{"formula": "(101) surface of α-cristobalite SiO₂ with 4.9 Q³ silanols/nm²", "case": "band of the rock of CH3 bonded to Ga (the higher in wavenumber of 2 such; 2 modes per cell) at the reacting site after the step Hf-O-H* + GaMe3 → Hf-O-GaMe2* + CH4 (earlier: HfCl4 binds at O-H and loses Cl as HCl, then H2O replaces the grafted group's Cl with OH, releasing HCl (three times)), 1.6 nm² cell", "xc": "r²SCAN+rVV10", "remark": "not checked against measurements; the product may have lower forms", "infrared intensity (per cell, field normal to the surface) [km/mol]": 30}
{"formula": "a-HfO₂ with 6.7 surface OH sites per nm²", "case": "band of the torsion of OH bonded to Hf (mixed with the antisymmetric Hf-O stretch of OH bonded to two Hf; the lower in wavenumber of 2 such; one mode per cell), 1.2 nm² cell", "xc": "r²SCAN+rVV10", "remark": "not checked against measurements; one small patch, and a learned potential made the glass; less sure, as it couples to atoms that were held", "infrared intensity (per cell, field normal to the surface) [km/mol]": 35}
{"formula": "Si(110) slab with H atoms on the remaining surface sites", "case": "band of the bend of SiH bonded to Ge and two Si (2 modes per cell) at the reacting site after the step B2H6(g) → BH3* + BH3(g) (at two bonded surface atoms (bare Ge and bare Ge)), 1.3 nm² cell", "xc": "PBEsol", "remark": "not checked against measurements; the product may have lower forms", "infrared intensity (per cell, field normal to the surface) [km/mol]": 0.8}
{"formula": "a-InGaZnO₄ with 6.9 surface OH sites per nm²", "case": "band of the bend of OH bonded to Ga and Mo (mixed with the Mo-Cl stretch of Cl bonded to Mo; the lower in wavenumber of 2 such; one mode per cell) at the reacting site after the step O-H* + MoO2Cl2 → O-MoO2Cl* + HCl, 1.2 nm² cell", "xc": "r²SCAN+rVV10", "remark": "not checked against measurements; one small patch, and a learned potential made the glass; the product may have lower forms; less sure, as it couples to atoms that were held", "infrared intensity (per cell, field normal to the surface) [km/mol]": 0.7}
{"formula": "clean Ru(0001) surface", "case": "band of the in-plane vibration of H bonded to three Ru (mixed with the up-and-down vibration of H bonded to three Ru; the higher in wavenumber of 2 such; one mode per cell) at the reacting site before the step SiH3* → SiH2* + H* (earlier: SiH4 dissociates at its bond to H), 1.0 nm² cell", "xc": "rev-vdW-DF2", "remark": "not checked against measurements; other bonds also changed, which the equation doesn't show", "infrared intensity (per cell, field normal to the surface) [km/mol]": 0.5}
{"formula": "hydroxylated α-Al₂O₃(0001) with a bridging OH density of 15.3 nm⁻²", "case": "band of the rock of CH3 bonded to Si (mixed with the antisymmetric Si-C stretch of CH3 bonded to Si; the 3rd highest in wavenumber of 3 such; 2 modes per cell) at the reacting site before the step O-SiMe3* + AlMe3 → O-AlMe2* + SiMe4 (earlier: SiMe3(NMe2) binds at O-H and loses NMe2 as HNMe2), 1.4 nm² cell", "xc": "PBEsol", "remark": "not checked against measurements; rough, from few k-points", "infrared intensity (per cell, summed over both in-plane directions) [km/mol]": 31}
{"formula": "p(2×2)-O on Ir(111) at a quarter monolayer in fcc hollows", "case": "band of the bend of CH bonded to two C and Ru (mixed with the C-C stretch of CH bonded to two C and Ru; the 4th highest in wavenumber of 6 such; 2 modes per cell) at the reacting site after the step RuCp2 → Ru(C5H5)* + C5H5*, 1.0 nm² cell", "xc": "PBEsol", "remark": "not checked against measurements; the product may have lower forms", "infrared intensity (per cell, field normal to the surface) [km/mol]": 1.3}
{"formula": "H–Ge(100)(2×1) with one Ge–H bond per dimer atom", "case": "band of the rock of CH3 bonded to N (mixed with the rock of CH3 bonded to C; the lower in wavenumber of 2 such; 4 modes per cell) at the reacting site after the step Ge-H* + Hf(NEtMe)4 → Ge-Hf(NEtMe)3* + HNEtMe, 1.3 nm² cell", "xc": "rev-vdW-DF2", "remark": "not checked against measurements; the product may have lower forms", "infrared intensity (per cell, field normal to the surface) [km/mol]": 0.9}
{"formula": "amorphous Si₃N₄ surface terminated with 4.3 NH₂ and 4.3 NH groups per nm²", "case": "band of the rock of NH2 bonded to Si (mixed with the motion of the slab's own bonds; the higher in wavenumber of 2 such; one mode per cell) at the reacting site before the step N-H* + HfCl4 → N-HfCl3* + HCl, 1.2 nm² cell", "xc": "r²SCAN+rVV10", "remark": "not checked against measurements; one small patch, and a learned potential made the glass", "infrared intensity (per cell, field normal to the surface) [km/mol]": 16}
{"formula": "hydroxylated h-La₂O₃(0001) slab carrying 10.0 OH groups per nm²", "case": "band of the bend of OH bonded to Hf and two La (the highest in wavenumber of 4 such; one mode per cell) at the reacting site before the step O-HfCl3* + H2O → O-HfCl2(OH)* + HCl (earlier: HfCl4 binds at O-H and loses Cl as HCl), 1.2 nm² cell", "xc": "rev-vdW-DF2", "remark": "not checked against measurements; one of several forms of this termination", "infrared intensity (per cell, field normal to the surface) [km/mol]": 68}
{"formula": "AlN(10-10), with one NH2 on each top Al and one H on each top N", "case": "band of the wag of NH2 bonded to Hf (mixed with the rock of NH2 bonded to Hf; one mode per cell) at the reacting site before the step N-H* + N-Hf(NH2)3* → (N)2Hf(NH2)2* + NH3 (earlier: HfCl4 binds at N-H and loses Cl as HCl, then NH3 replaces the grafted group's Cl with NH2, releasing HCl (three times)), 0.9 nm² cell", "xc": "PBEsol", "remark": "not checked against measurements; another conformer than in r2SCAN+rVV10; less sure, as it couples to atoms that were held; rough, from few k-points", "infrared intensity (per cell, summed over both in-plane directions) [km/mol]": 47}